WOS in P4/nmm, No. 129 was studied in PBEsol+U, where its DOS within ~0.2 eV of EF equals 0.457 states/eV per atom.
Within WC, WCo4Ti5 in P4/mmm, No. 123 is found to have a DOS within ~0.2 eV of EF of 1.048 states/eV per atom.